{"formula": "Co1 Fe1 O12 Ta4", "sg": "Cmmm, orthorhombic", "xc": "r2SCAN+U", "volume [Å³/atom]": 11.6}
{"formula": "Co2 K1 Se2", "sg": "I4/mmm, tetragonal", "xc": "r²SCAN", "volume [Å³/atom]": 20.9}
{"formula": "F2 Sr2 Te1", "sg": "I4/mmm, tetragonal", "xc": "r²SCAN", "mean longitudinal polar phonon [meV]": 28}
{"formula": "Ba3 O9 Sr1 Ta2", "sg": "P63/m, hexagonal", "xc": "r²SCAN", "mean phonon frequency (Ba) [cm-1]": 91, "mean phonon frequency (Sr) [cm-1]": 164, "mean phonon frequency (Ta) [cm-1]": 178, "mean phonon frequency (O) [cm-1]": 390}
{"formula": "TbPtSb", "sg": "F-43m", "xc": "r²SCAN", "elastic constant (C11) [GPa]": 180, "elastic constant (C12) [GPa]": 73.5, "elastic constant (C44) [GPa]": 52.5}
{"formula": "Au1 Hf1", "sg": "P4/nmm, tetragonal", "xc": "r²SCAN", "electron phonon coupling lambda": 0.26, "three lowest branches share of lambda [%]": 38, "superconducting temperature [K]": 0.00, "superconducting temperature anisotropic [K]": 0.00, "Sommerfeld coefficient with phonon enhancement [mJ/(K² mol of formula units)]": 2.8, "states of both spins at Fermi level [per eV per atom]": 0.46}
{"formula": "Rb3BS3", "sg": "P21/c", "xc": "r2SCAN+rVV10", "mean on site force constant (Rb) [N/m]": 32, "mean on site force constant (B) [N/m]": 278, "mean on site force constant (S) [N/m]": 134}
{"formula": "Au1 Mg1 O2", "sg": "Cmmm, orthorhombic", "xc": "r²SCAN", "rms displacement along one axis at 298 K (Mg) [Å]": 0.083, "rms displacement along one axis at 298 K (Au) [Å]": 0.067, "rms displacement along one axis at 298 K (O) [Å]": 0.077}
{"formula": "O2 Pb1", "sg": "C2/m, monoclinic", "xc": "r2SCAN + spin-orbit coupling", "remark": "The undoped crystal's own electrons and holes change the coefficient by 10 μV/K or more up to 10¹⁹ per cm³ at 300 K, up to 10²⁰ at 600 K and up to 10²¹ at 900 K, and the second set's often at heavier doping and lower temperature too. Those values, of which some even have their sign reversed, hang on the gap, and on giving electrons and holes the same relaxation time. r2SCAN usually makes a gap too narrow. HSE06 gives these bands a gap of 0.77 eV", "undoped Seebeck coefficient (third, 300 K) [μV/K]": -183, "undoped Seebeck coefficient (third, 600 K) [μV/K]": -133, "undoped Seebeck coefficient (third, 900 K) [μV/K]": -118}
{"formula": "Ba1 Ga2 S6 Si1", "sg": "P1, triclinic", "xc": "r²SCAN", "remark": "signs depend on the cell's orientation", "piezoelectric stress coefficient (e21) [C/m²]": 0.07, "piezoelectric stress coefficient (e22) [C/m²]": -0.24, "piezoelectric stress coefficient (e23) [C/m²]": -0.15, "piezoelectric stress coefficient (e24) [C/m²]": -0.11, "piezoelectric stress coefficient (e25) [C/m²]": -0.12, "piezoelectric stress coefficient (e26) [C/m²]": -0.03}
{"formula": "Fe1 La3 S7 Si1", "sg": "P63, hexagonal", "xc": "r²SCAN", "isochoric specific heat at 298 K [J/(g K)]": 0.374}
{"formula": "ZnCoGeO4", "sg": "P4122", "case": "at 600 K", "xc": "r2SCAN+U", "cubic forces at classical thermal displacements percent of harmonic": 20, "four phonon percent of heat carrying phonons scattering": 7, "tunnelling percent of conductivity": 10}
{"formula": "Ba3 S2 Se1", "sg": "P-3m1, trigonal", "case": "at a temperature of 600 K", "xc": "r2SCAN+rVV10", "frequency below which heat is carried (50%) [cm-1]": 45, "frequency below which heat is carried (90%) [cm-1]": 89}
{"formula": "Ba2 Bi1 In1 Se5", "sg": "Cmc21, orthorhombic", "case": "holes", "xc": "r2SCAN + spin-orbit coupling", "Seebeck coefficient at 300 K (doping 1e+18 per cm³) [μV/K]": 548, "Seebeck coefficient at 300 K (doping 1e+19 per cm³) [μV/K]": 352, "Seebeck coefficient at 300 K (doping 1e+20 per cm³) [μV/K]": 171, "Seebeck coefficient at 300 K (doping 1e+21 per cm³) [μV/K]": 32}
{"formula": "Ba1 O7 U2", "sg": "I41/amd, tetragonal", "case": "holes", "xc": "r2SCAN + spin-orbit coupling", "remark": "The holes are so heavy that they may hop rather than move in bands, which the calculation assumes", "Seebeck coefficient at 900 K (doping 1e+18 per cm³) [μV/K]": 850, "Seebeck coefficient at 900 K (doping 1e+19 per cm³) [μV/K]": 652, "Seebeck coefficient at 900 K (doping 1e+20 per cm³) [μV/K]": 453, "Seebeck coefficient at 900 K (doping 1e+21 per cm³) [μV/K]": 253}
{"formula": "Ag1 Cu1 In2 S4", "sg": "I-4, tetragonal", "xc": "HSE06 + spin-orbit coupling", "undoped Seebeck coefficient with scattering by density of states (900 K) [μV/K]": -682}
{"formula": "Eu2 Fe1 H6", "sg": "Fm-3m, cubic", "xc": "r²SCAN", "vibrational free energy (50 K) [meV/atom]": 140, "vibrational free energy (100 K) [meV/atom]": 138, "vibrational free energy (200 K) [meV/atom]": 130, "vibrational free energy (298 K) [meV/atom]": 117, "vibrational free energy (600 K) [meV/atom]": 53, "vibrational free energy (1000 K) [meV/atom]": -74}
{"formula": "Cr1 O6 Sb1 Zr1", "sg": "P42nm, tetragonal", "case": "at a temperature of 600 K", "xc": "r2SCAN+U", "frequency below which heat is carried in 100 nm grains (50%) [cm-1]": 108, "frequency below which heat is carried in 100 nm grains (90%) [cm-1]": 284}
{"formula": "K1 Pt2 Se3", "sg": "R-3m, rhombohedral", "xc": "r2SCAN+rVV10", "mean on site force constant (K) [N/m]": 26, "mean on site force constant (Pt) [N/m]": 238, "mean on site force constant (Se) [N/m]": 162}
{"formula": "Hf1 N1 Ti2", "sg": "Cmmm, orthorhombic", "xc": "r²SCAN", "superconducting temperature at other mu star (0.10) [K]": 0.00, "superconducting temperature at other mu star (0.16) [K]": 0.00}
{"formula": "AgNi2CoF8", "sg": "Cmmm", "case": "at 300 K", "xc": "r2SCAN+U", "frequency below which heat is carried (50%) [cm-1]": 78, "frequency below which heat is carried (90%) [cm-1]": 205}
{"formula": "Cs1 H4 N2 O2 P1", "sg": "P43212, tetragonal", "xc": "r²SCAN", "isochoric specific heat at 298 K [J/(g K)]": 0.556}
{"formula": "GaCr3VSe8", "sg": "R3m", "xc": "r²SCAN", "volume [Å³/atom]": 21.5}
{"formula": "Ba1 P4 Te2", "sg": "Pnma, orthorhombic", "case": "CB electrons", "xc": "HSE06 + spin-orbit coupling", "highest power factor over relaxation time (300 K) [×10¹⁰ W/(m K² s)]": 5.4, "highest power factor over relaxation time (600 K) [×10¹⁰ W/(m K² s)]": 14, "highest power factor over relaxation time (900 K) [×10¹⁰ W/(m K² s)]": 22}